Calculated properties

We ran LDA on tetragonal Zn2InHgAl2 (P4mm) (remark: doubtful: it includes the strain energy of another functional's geometry) and found that its energy of mixing from ZnInAl and ZnHgAl in the P4/nmm structure is -0.166 meV/atom.